Computed values

## MgSnS2 (space group P4/mmm, tetragonal), (110) facet, 5.6 Å film
PBE results
avg. NN distance rNN: 2.554 Å
z_max − z_min of the slab's atomic positions: 3.080 Å
shortest interatomic distance d_min: 2.423 Å